Calculated properties

Crystal & Symmetry & System & Functional & Remark & Result \\
\hline
cadmium telluride (110) [F$\bar{4}$3m] covered by lanthanum tantalate (100) [P2$_1$/c] & - & - & r2SCAN+rVV10 & - & work of separation 0.369 J/m^2; shortest interfacial contact distance 2.27 Å; interface dipole potential step ΔV -0.497 eV \\
a-SiO$_2$ covered by cadmium & - & - & r2SCAN with HSE06 band edges & a learned potential made the glass; doubtful & E$_F$ − E$_v$ at the interface 5.42 eV \\
potassium telluride (111) [Fm$\bar{3}$m] covered by dicobalt silicide (001) [Pnma] & - & - & r2SCAN+rVV10 & - & shortest interfacial contact distance 2.55 Å; interface dipole potential step ΔV 3.28 eV \\
zirconia(101) [P4$_2$/nmc] covered by CaO$_2$H$_2$(0001) [P$\bar{3}$m1] & - & - & r2SCAN+rVV10 & - & work of separation 0.844 J/m^2; shortest interfacial contact distance 1.52 Å; interface dipole potential step ΔV -2.85 eV \\
Sr$_2$NF & I4$_1$/amd, No. 141 & - & r²SCAN & - & formation energy -2.1 eV per atom \\
hafnium disulfide (0001) [P$\bar{3}$m1] grown on zinc orthostannate (101) [Imma] [spinel (111)] & - & - & r2SCAN+rVV10 with HSE06 band edges & - & hole barrier from HfS$_2$ into Zn$_2$SnO$_4$ -0.302 eV; electron barrier from Zn$_2$SnO$_4$ into HfS$_2$ -1.27 eV \\
Ba$_5$Nb$_4$O$_{15}$(0001) [P$\bar{3}$m1] grown on tin disulfide (0001) [P$\bar{3}$m1] & - & - & r2SCAN+rVV10 with HSE06 band edges & - & hole barrier from Ba$_5$Nb$_4$O$_{15}$ into SnS$_2$ 1.20 eV; electron barrier from SnS$_2$ into Ba$_5$Nb$_4$O$_{15}$ 3.02 eV \\
junction between Ga$_{0.3125}$In$_{0.6875}$As and Al$_{0.5625}$Ga$_{0.4375}$As$_{0.625}$Sb$_{0.375}$, coherently strained to (001)-oriented In$_{0.25}$Ga$_{0.75}$As & - & - & HSE06 + SOC & - & electron barrier from Ga0.3125In0.6875As into Al0.5625Ga0.4375As0.625Sb0.375 1.01 eV; hole barrier from Ga0.3125In0.6875As into Al0.5625Ga0.4375As0.625Sb0.375 -0.0456 eV; theoretical bandgap of Ga0.3125In0.6875As 0.505 eV; theoretical bandgap of Al$_{0.5625}$Ga$_{0.4375}$As$_{0.625}$Sb$_{0.375}$ 1.47 eV \\
silver(100) [Fm$\bar{3}$m] deposited on lithium antimonide (100) [Fm$\bar{3}$m], coincidence cell 3 & - & - & r2SCAN+rVV10 with HSE06 band edges & this method failed a lab check: a barrier's change between two metals on one substrate & E$_c$ − E$_F$ at the interface 0.784 eV; E$_F$ − E$_v$ at the interface 0.244 eV \\
zirconium nitride (100) contact to 1L molybdenum diselenide & - & - & r2SCAN+rVV10 with HSE06 band edges & this method failed a lab check: a barrier's change between two contacts, against spectra & E$_c$ − E$_F$ at the interface 0.285 eV; E$_F$ − E$_v$ at the interface 1.52 eV \\
F-43m AlSb(100) on Pnnm FeAs2(101) & - & - & r2SCAN+rVV10 with HSE06 band edges & - & hole barrier from AlSb into FeAs$_2$ 0.265 eV; electron barrier from FeAs$_2$ into AlSb 0.496 eV \\
silicon(110) [Fd$\bar{3}$m] covered by magnesium aluminate (110) [Fd$\bar{3}$m] & - & - & r2SCAN+rVV10 & - & work of separation 1.62 J/m^2; shortest interfacial contact distance 1.73 Å; interface dipole potential step ΔV -1.63 eV \\
ceria(111) [Fm$\bar{3}$m] covered by lithium sulfide (111) [Fm$\bar{3}$m] & - & - & r2SCAN+rVV10 & - & work of separation 1.29 J/m^2; shortest interfacial contact distance 1.84 Å; interface dipole potential step ΔV -1.06 eV \\
Y$_2$Cu$_3$Ga & Fmmm, No. 69 & - & r²SCAN & - & formation energy -0.4 eV per atom \\
LiRhO$_2$(0001) [R$\bar{3}$m] covered by magnesium fluoride (101) [P4$_2$/mnm] & - & - & r2SCAN+rVV10 & - & work of separation 0.418 J/m^2; shortest interfacial contact distance 1.84 Å; interface dipole potential step ΔV 0.539 eV \\
ErIr3B2 & P6/mmm & (30-31) surface & r²SCAN & - & work function 4.4 eV \\